compound  space group  method  density of states within about 0.2 eV of the Fermi level [states/eV per atom]  spin polarisation near the Fermi level [%]  largest spin moment on one atom [μB]
Mn3Co3Ge2  Amm2  vdW-DF-cx  1.142  -9.00  1.854